First-principles data

- ZrNi4Rh in F-43m: r2SCAN meta-GGA volume 12.6 Å³/atom
- Bi2In4S9 in P2_1/m: HSE06 hybrid DFT theoretical band gap 2.47 eV
- CaAu3 in P63/mmc: r2SCAN meta-GGA mean Bader basin volume (Ca) 12.0 Å³, mean Bader basin volume (Au) 22.4 Å³
- Sc2PtAl3 in R-3m: r2SCAN meta-GGA bulk modulus 121 GPa